First-principles data

formula; symmetry; system; functional; surface energy γ [J/m^2]
rhombohedral MgHg3SeTe3(11-20) slab; R3m; 9.1 Å thick layer; DFT (r2SCAN); 0.18
NiAs-type BaO(11-20) slab; -; 11.2 Å thick layer; DFT (PBEsol); 0.60
cubic AuInSn(110) slab; F-43m; 4.7 Å thick layer; DFT (PBEsol); 0.67
Pt3Au2; R-3m; (0001) surface, 11.6 Å film; EAM (force field); 1.64